First-principles data

PBE+D3(BJ) gives NbMoS4 in P-6m2 (+0.5% uniaxial strain along [1-100]) a density of states within about 0.2 eV of the Fermi level of 0.430 states/eV per atom.
DFT-PBEsol gives AgNiAsCl in R3m, no. 160 (pressure: 20 GPa) a density of states within about 0.2 eV of the Fermi level of 0.450 states/eV per atom and a mean Fermi velocity of 3.925 10⁵ m/s.
GW (G₀W₀@PBE) predicts that ZrSi5C6 in P3m1 has a computed band gap of 1.44 eV.
PBE+D3(BJ) predicts that ordered W0.5Mo0.5Se0.5Te1.5 in Pm, no. 6 (ε_biax = -1% in the (001) plane) has a lattice constant a of 6.093 Å, a lattice constant b of 3.396 Å, a lattice constant c of 13.50 Å, a density of 8.815 g/cm³, a mean distance to the nearest neighbour of 2.684 Å and a shortest distance from Mo to its first shell of neighbours of 2.613 Å.
PET-OMat-S+D3(BJ) (machine-learned potential) predicts that CdHgZnSe3 in P3m1, no. 156 has an energy of formation of -0.43 eV per atom.
DFT-PBE predicts that AlB4As5 in R3m, no. 160 has an energy of formation of 0.03 eV per atom.
DFT-PBE gives Al3P2As in P3m1, no. 156 ([0001] axis strained uniaxially by -2.4%) a lattice constant a of 3.965 Å, a lattice constant c of 9.435 Å, a density of 2.816 g/cm³, a mean distance to the nearest neighbour of 2.378 Å, a shortest distance from P to its first shell of neighbours of 2.357 Å and a longest distance from P to its first shell of neighbours of 2.401 Å.
PW91 gives ordered RuNiGe0.5Si1.5 in Pm, no. 6 an energy of formation of -0.42 eV per atom.